compound	space group	system	theory	remark	result	experiment
W4Cr9	R-3m	-0.8% biaxial strain in the (0001) plane	SG4	-	density of states N(E) averaged over approximately EF ± 0.4 eV 1.111 states/eV per atom	-
Al2 Co1 Cu1 Ru2 Ti2	P-4m2	P-4m2-type order, 67% pairs of dissimilar atoms	r2SCAN	-	density of states N(E) averaged over approximately EF ± 0.4 eV 0.358 states/eV per atom; energy per atom referenced to the P-4m2-ordered phase with 100% unlike pairs -22.43 meV per atom	-
Fe1 Pd5 Sb1	P4/mmm	-	HSE06	-	density of states N(E) averaged over approximately EF ± 0.4 eV 0.200 states/eV per atom; maximum atom-resolved spin moment 3.942 μB	-
Hf2 Pd12 Sc1 Ti1	I4/mmm	uniaxially strained by -0.5% along [100]	HSE06	-	density of states N(E) averaged over approximately EF ± 0.4 eV 0.088 states/eV per atom	-
Mo3 Ta1 V2	I4/mmm	lattice fixed to that of TaNb2Mo3	optB88-vdW	-	density of states N(E) averaged over approximately EF ± 0.4 eV 0.954 states/eV per atom	-
Mn3 Rh1	P-4m2	-	PBEsol	-	density of states N(E) averaged over approximately EF ± 0.4 eV 1.106 states/eV per atom; maximum atom-resolved spin moment 2.024 μB	Mn3 Rh1 (cubic, Pm-3m): ordered moment 3.5 μB (for Mn, 4.2 K)
L12 CrPd3	Pm-3m	+1.6% equibiaxial strain in (001)	HSE06	-	density of states N(E) averaged over approximately EF ± 0.4 eV 0.765 states/eV per atom; DOS spin polarization near EF -15.18 %; maximum atom-resolved spin moment 3.831 μB	-
Ag2 Ge3 Hg1 Yb3	Imm2	-	PBEsol	doubtful: the average over energy may be far from the value at the Fermi level itself, and can even change the other way	density of states N(E) averaged over approximately EF ± 0.4 eV 4.389 states/eV per atom	-
S7 Se1 Sn2 Ta2	P3m1	-	r2SCAN+D3(BJ)	-	density of states N(E) averaged over approximately EF ± 0.4 eV 0.304 states/eV per atom	-
Co2 Gd1 Ge2	I4/mmm	-	LDA+U	-	density of states N(E) averaged over approximately EF ± 0.4 eV 0.725 states/eV per atom; maximum atom-resolved spin moment 6.940 μB	-
Fe8 Mn1 Ni3	Pmmm	lattice fixed to that of MnFe8Pd3	PBEsol	-	density of states N(E) averaged over approximately EF ± 0.4 eV 1.020 states/eV per atom; DOS spin polarization near EF -48.42 %; maximum atom-resolved spin moment 3.286 μB	-
O5 Sb2	Pbam	-	TM	-	density of states N(E) averaged over approximately EF ± 0.4 eV 0.093 states/eV per atom; total energy with respect to the C2/c structure 83.86 meV per atom	-
Co4 Ge1 Sn1	Pmc21	-	r2SCAN	-	density of states N(E) averaged over approximately EF ± 0.4 eV 0.822 states/eV per atom; DOS spin polarization near EF -49.29 %; maximum atom-resolved spin moment 1.252 μB	-
Mo3 Nb1 S4 Se4	P-6m2	-	LAK	-	density of states N(E) averaged over approximately EF ± 0.4 eV 0.199 states/eV per atom	-
In5 Ru6 Sn1	Cmmm	-	WC	-	density of states N(E) averaged over approximately EF ± 0.4 eV 0.998 states/eV per atom	-
Mg1 Ni2 Te3	P6322	+0.8% equibiaxial strain in (0001)	SCAN	-	density of states N(E) averaged over approximately EF ± 0.4 eV 0.578 states/eV per atom	-
Pt5Cu7	Cm	+3% biaxial strain in the (001) plane, other dimensions held	vdW-DF-C09	-	density of states N(E) averaged over approximately EF ± 0.4 eV 0.690 states/eV per atom	-
Zr2CrWTa4C8	P-1	+1.5% biaxial strain in the (001) plane	OFR2	-	density of states N(E) averaged over approximately EF ± 0.4 eV 0.338 states/eV per atom; DOS spin polarization near EF 0.66 %; maximum atom-resolved spin moment 2.392 μB	-
In2 Rh1	I4/mcm	-	r2SCAN	-	density of states N(E) averaged over approximately EF ± 0.4 eV 0.474 states/eV per atom	-
As1 Au1 Se2 Y4	P-1	-	r2SCAN	-	density of states N(E) averaged over approximately EF ± 0.4 eV 0.521 states/eV per atom; energy difference ΔE with respect to the P2/m ordered configuration -5.818 meV per atom	-
ZnS2C2Se6F6	R-3	at 8 GPa	rev-vdW-DF2	-	density of states N(E) averaged over approximately EF ± 0.4 eV 0.197 states/eV per atom	-
Nb11 Ru1	Immm	-	PBEsol	-	density of states N(E) averaged over approximately EF ± 0.4 eV 1.091 states/eV per atom	-
Ge1 Nb4 Pd4 Si3	Pm	uniaxially strained by -2.4% along [010]	r2SCAN	-	density of states N(E) averaged over approximately EF ± 0.4 eV 0.523 states/eV per atom; strain energy 3.679 meV per atom; longitudinal stress in uniaxial tension (+) or compression (−) -3.193 GPa	-
Zr6TiV3Ag2	Pmm2	-	PBEsol	doubtful	density of states N(E) averaged over approximately EF ± 0.4 eV 1.318 states/eV per atom; DOS spin polarization near EF -0.36 %; maximum atom-resolved spin moment 0.602 μB; energy difference ΔE with respect to the I4mm ordered configuration 1.071 meV per atom	-
Mo3 Pt1 S7 Te1	Pm	uniaxially strained by +2.4% along [100]	rev-vdW-DF2	doubtful: the average over energy may be far from the value at the Fermi level itself, and can even change the other way	density of states N(E) averaged over approximately EF ± 0.4 eV 0.180 states/eV per atom	-
NbSn3S7Se	R3m	-	r2SCAN	-	density of states N(E) averaged over approximately EF ± 0.4 eV 0.311 states/eV per atom	-
Au4 V1	C2/m	shear strain of +2.4% between the [010] and [100] directions	HSE06	-	density of states N(E) averaged over approximately EF ± 0.4 eV 0.229 states/eV per atom; strain energy 2.001 meV per atom; shearing stress (τ) 1.531 GPa	-
Fe3 Ni7 Pd1 Pt1	Fmmm	Fmmm-type order, 100% pairs of dissimilar atoms	PBEsol	-	density of states N(E) averaged over approximately EF ± 0.4 eV 0.902 states/eV per atom; DOS spin polarization near EF -58.03 %; maximum atom-resolved spin moment 3.034 μB; energy difference ΔE with respect to the Pmm2 ordered configuration -2.742 meV per atom	-
Al2 As1 Ga4 N3 P2	R3	-	WC	-	density of states N(E) averaged over approximately EF ± 0.4 eV 0.083 states/eV per atom	-
Al5 Fe1	P-62m	AFM stacking of FM (0001) layers	r2SCAN	-	density of states N(E) averaged over approximately EF ± 0.4 eV 0.444 states/eV per atom; maximum atom-resolved spin moment 1.745 μB; total energy with respect to the ferromagnetically initialised solution 7.77 meV per Fe atom	-
Co9 Ga1 Sc2	P4/mmm	-	PBEsol+SOC	-	density of states N(E) averaged over approximately EF ± 0.4 eV 1.410 states/eV per atom; maximum atom-resolved spin moment 1.556 μB; largest magnitude of the atomic orbital moment μL 0.105 μB	-
Co3 Ru2 Si10	R-3m	external pressure of 2.5 GPa	r2SCAN	-	density of states N(E) averaged over approximately EF ± 0.4 eV 0.361 states/eV per atom	-